Task: estimate the PBEsol+D3 result for C2H4As4 in Cc, No. 9 (remark: doubtful: it includes the strain energy of another functional's geometry).
Answer: formation energy 0.1 eV/atom

Q: What does DD-RSH-CAM give for 4H-SnS2 in P6_3mc, No. 186 (pressure: 6 GPa)?
A: The strong optical absorption onset E_onset at 10 μm⁻¹ is 3.079 eV, the spectral reflectance at 589 nm is 25.35 %, the refractive index at 589 nm is 3.028, the 589 nm extinction coefficient is 0.000, the refractive index at 193 nm is 3.168 and the 193 nm extinction coefficient is 1.947.
Experiment gives SnS2 (P-3m1) at ambient pressure a refractive index of 2.85 (at 589 nm, middle principal value).

Q: What does hybrid DFT (HSE06) give for CuVTe2 in P2_1/m, No. 11?
A: The highest spin moment of any atom is 2.233 μB.

Q: What does hybrid DFT (HSE06) give for Li6PO5F in F-43m, No. 216?
A: The calculated band-gap energy is 7.3 eV.